DFT results

Task: estimate the r2SCAN ΔSCF on r2SCAN+rVV10 geometries result for a surface Mo atom (bonded to O and 10 Mo, and to N of the adsorbate; 1.1 Å below the adsorbate-free surface's top heavy atom) beside the adsorbed product of the step NH3 → NH2* + H* (NH3 dissociates at a bond to H) on p(2×1)-O/Mo(110) (0.5 ML, threefold hollow) (0.89 nm⁻² coverage) (remark: the product may have lower forms).
Answer: Mo 3d5/2 core-level binding energy (CLBE, Fermi-level reference, aligned to one measured peak) 228.16 eV, ΔBE(Mo 3d5/2) vs. the substrate peak 0.26 eV, Mo 3d5/2 XPS shift due to initial-state effects, measured from the substrate's own peak 0.36 eV and final-state (screening) contribution to the Mo 3d5/2 binding energy shift from the substrate line -0.10 eV